First-principles data

a GaAs layer with thickness d = 1.06 µm and doping N = 3·10¹⁶ cm⁻³ was studied in DFT (PBEsol), where its energy above the binaries equals 0.0 meV per atom.

a 0.5 µm, 1×10¹⁵ cm⁻³ doped GaIn3AsP3 layer was studied in DFT (PBEsol), where its energy above the binaries equals 25.3 meV per atom.

Within DFT (PBEsol), the GaIn3Sb4 structure under an imposed strain of −0.8% is found to have an energy above the binaries of 10.3 meV per atom.

2H-GaN (thickness 4 µm, doping 4e15 cm⁻³) was studied in DFT (PBEsol), where its energy above the binaries equals 0.0 meV per atom.

a 1.05 µm, 1×10¹⁵ cm⁻³ doped Al3GaAs3P layer was studied in DFT (PBEsol), where its energy above the binaries equals 11.5 meV per atom.

Within DFT (PBEsol), 2H-BN with a thickness of 10 µm and a doping density of 2 × 10¹⁶ cm⁻³ is found to have an energy above the binaries of 16.4 meV per atom.

Within DFT (PBEsol), 6 µm of 3C-BP, doped to 1e16 cm⁻³ is found to have an energy above the binaries of 0.0 meV per atom.

2H-Al2GaInN4 with a thickness of 7 µm and a doping density of 1 × 10¹⁶ cm⁻³ was studied in DFT (PBEsol), where its energy above the binaries equals 67.5 meV per atom.

Within DFT (PBEsol), a 0.7 µm, 1×10¹⁵ cm⁻³ doped Al3InAsP3 layer is found to have an energy above the binaries of 38.2 meV per atom.

a 10-µm-thick 3C-C drift layer doped to 5 × 10¹⁶ cm⁻³ was studied in DFT (PBEsol), where its energy above the binaries equals 0.0 meV per atom.

the AlIn3As4 structure under an imposed strain of −1% was studied in DFT (PBEsol), where its energy above the binaries equals 7.7 meV per atom.

a 1.15 µm, 1×10¹⁵ cm⁻³ doped AlAs layer was studied in DFT (PBEsol), where its energy above the binaries equals 0.0 meV per atom.

Within DFT (PBEsol), a 1.38 µm, 2×10¹⁵ cm⁻³ doped (GeSi)(Si) layer is found to have an energy above the binaries of 7.9 meV per atom.

Within DFT (PBEsol), 2H-AlGaN2 (thickness 20 µm, doping 4e15 cm⁻³) is found to have an energy above the binaries of 7.9 meV per atom.

Within DFT (PBEsol), the In2AsP structure under an imposed strain of +1.8% is found to have an energy above the binaries of 5.9 meV per atom.

Within DFT (PBEsol), a 1.1 µm, 1×10¹⁵ cm⁻³ doped Al3GaAs4 layer is found to have an energy above the binaries of 3.2 meV per atom.